Computed values

compound  space group  case  functional  result
Ca2AuCuP2  #187  -  DFT-PBEsol  ΔEf -0.9 eV atom⁻¹
ordered Hf0.5Zr0.5O2  #59  +1.5% [010]/[100] shear strain  HSEsol  calculated direct band gap 5.792 eV
RbAgNa2SeS  #44  -  DFT-PBEsol  ΔEf -0.6 eV atom⁻¹
MgSc2Se4  #121  -  DFT-r2SCAN  volume per atom 30 Å3/atom